Simulation summary

1. tetragonal BaYAg₂(110) (P4/mmm), 10.6 Å film: MS-PBEl (remark: doubtful: it includes the strain energy of another functional's geometry) surface energy 0.60 J m⁻²
2. Ir3Pt (I4/mmm), (100) surface, 7.7 Å film: vdW-DF2 (remark: doubtful: it includes the strain energy of another functional's geometry) surface energy 2.08 J m⁻²
3. Y6CSe5 (C2/m), (010) surface, 11.9 Å film: r2SCAN+SOC (remark: doubtful: it includes the strain energy of another functional's geometry) surface energy 0.88 J m⁻²
4. cubic Ba₂SrSeO₆(110) (Fm-3m), 5.9 Å film: PET-OMat-S+D3(BJ) (machine-learned potential) surface energy 1.21 J m⁻²
5. tetragonal Mn₃Ni₂(110) (P4/mmm), 7.8 Å film: HSE06 (remark: doubtful: it includes the strain energy of another functional's geometry) surface energy 1.71 J m⁻²
6. tetragonal BaMgAu₂Zn(100) (I-4m2), 6.5 Å film: LDA (remark: doubtful: it includes the strain energy of another functional's geometry) surface energy 1.11 J m⁻²
7. Zr3Ta2C5 (C2/m), (100) surface, 9.3 Å film: TM (remark: doubtful: it includes the strain energy of another functional's geometry) surface energy 4.44 J m⁻²
8. TiZn3 (P63/mmc), (0001) surface, 4.3 Å film: N12-SX (remark: doubtful: it includes the strain energy of another functional's geometry) surface energy 1.52 J m⁻²